Computed values

Within DFT-PBE, AlB2-type lutetium diboride is found to have a bulk modulus B of 178 GPa.
Within r²SCAN+rVV10, HgK₂Sn (Cmcm) is found to have a net magnetization of 0.00 μB per atom.
Within DFT-r2SCAN, Cd₂Ir (P4/mmm) is found to have a D_calc of 11.02 g cm⁻³ and a Fermi-level density of states of 0.37 per eV per atom.
Within r²SCAN+rVV10, NaBH4 (P42/nmc) is found to have an atomic volume of 8.7 Å³ per atom.